Calculated properties

At the optB88-vdW//rev-vdW-DF2 level, decomposition of surface-bound BHOC(CH3)(CHC(CH3)(O)) to adsorbed acetylacetonate and adsorbed BH on rhodium (100) (acac: acetylacetonate) (remark: not checked against measurements; a bond is so stretched that an adsorbate may be little more than its pieces) shows a reaction energy (each species adsorbed separately) of -0.27 eV.

At the rev-vdW-DF2 level, AlH(CH3)2I* + Cu* → AlH(CH3)I* + Cu(CH3)* on θ-CuAl2(101) with mixed Al/Cu termination (remark: this method puts whole depositions too far uphill; a bond is so stretched that an adsorbate may be little more than its pieces) shows a reaction energy (each species adsorbed separately) of 0.27 eV.

At the r²SCAN+rVV10//rev-vdW-DF2 level, Si3H8* → SiH3SiH2* + SiH3* on iPr-amd-precovered (1.3 nm⁻²) Ni/Si-terminated NiSi(111) (1.54 nm² cell, iPr-amd: N,N'-diisopropylacetamidinate) (remark: not checked against measurements; an adsorbed state may be short-lived; only a state on top of the layer, and a chemisorbed one may have been missed; it may split as it lands) shows a reaction energy (each species adsorbed separately) of -1.81 eV.